Computed values

r2SCAN molecular dynamics predicts that one impact of a neutral 50 eV Ar atom on clean (100) surface of Si0.5Ge0.5 with a p(2×2) arrangement of buckled dimers (perpendicular impact, aimed 0.68 Å laterally from a Ge atom lying 4.4 Å beneath the top and 1.25 Å from a Si atom 5.8 Å beneath the top, 0 K slab) (remark: not checked against measurements; the slab is thin for this impact; one trajectory, not a mean) has a kinetic energy of the Ge ejected from the back of 10.50 eV and an exit angle of the Ge ejected from the back (from the normal) of 14 degrees.